Simulation summary

Task: estimate the optB88-vdW result for Au_Pt in Al₂PtRu in P4/mmm, #123 (1-in-8 replacement) (remark: doubtful: it includes the strain energy of another functional's geometry).
Answer: substitution energy 1.6 eV

Q: What does DFT (PBEsol) give for Cu_Rh in ZnCoRh₂Sc₄ in R3̄m, #166 (1-in-8 replacement)?
A: The substitution energy is 1.3 eV.